First-principles data

Calculations on rhombohedral AlBiO₃ (space group R3m) with DFT-r2SCAN yield a directional harmonic mean hole mass ⟨1/mh*⟩⁻¹ of 1.389 mₑ and a median energy of optical excitations of 7.032 eV.